First-principles data

compound & space group & system & method & remark & result \\
\hline
In2GaAlSb4 & P3m1 & Pb substituting for In (site 2 of 2), 1 in 8 & PBE & doubtful & substitution energy 0.82 eV \\
Pt2GeSi & - & (100)-oriented slab, ~7 Å thick, indexed on the ordered crystal's axes, outermost Ge replaced by Pd & PBEsol & - & mean distance to the nearest neighbour 2.371 Å; height between the outermost atoms 5.626 Å; distance from a replaced site to the nearest atom of the rest of the film 2.348 Å \\
trigonal Nb2W2SSe7 & P3m1 & neutral antisite W on the Nb sublattice (site 1 of 2), cell size N_atoms = 48 & PBE & - & density of states within about 0.4 eV of the Fermi level 0.348 states/eV per atom \\
rhombohedral NbSiC2(11-20) surface & R3m & 8.0 Å thick layer & PBEsol & - & mean distance to the nearest neighbour 1.901 Å; distance between the film's outermost nuclei 6.490 Å; shortest distance between two atoms 1.810 Å \\
rhombohedral KLiTa2O6 & R3 & - & PBEsol & - & lattice constant a 5.526 Å; lattice constant c 13.85 Å; density 6.854 g/cm³; mean distance to the nearest neighbour 2.006 Å; mean distance from Ta to its 6 nearest neighbours 1.987 Å \\
YAlO3 & R-3c & (11-20) surface, 5.3 Å film & PBEsol & - & ionization energy 6.39 eV \\
Y2LuScO6 & R3 & neutral Sc-on-Y antisite (site 1 of 2), 30-atom cell, from the pure elements & PET-MAD-S 1.6+D3(BJ) (machine-learned potential) & - & defect formation energy 0.18 eV \\
rhombohedral In2SeS & R3m & 2D sheet, 4-layer & GLLB-SC & - & theoretical band gap 1.54 eV \\
epsilon-Ag3Sn & Pmmn & (100) surface, 7.2 Å film & PBE & - & work function 4.44 eV \\
tetragonal Ga2PAs & P-4m2 & neutral P vacancy defect, cell size N_atoms = 32 & rSCAN & doubtful & net spin moment of the cell 0.333 μB; largest spin moment on one atom 0.038 μB \\
orthorhombic TiRu3O8 & Cmmm & - & PBE & - & density of states within about 0.4 eV of the Fermi level 0.635 states/eV per atom \\
cubic Co3Ag & Pm-3m & - & PBEsol & - & density of states within about 0.4 eV of the Fermi level 1.185 states/eV per atom; spin polarisation near the Fermi level -75.98 %; largest spin moment on one atom 1.723 μB; energy of mixing from Ag and Co in the Fm-3m structure 347.8 meV/atom \\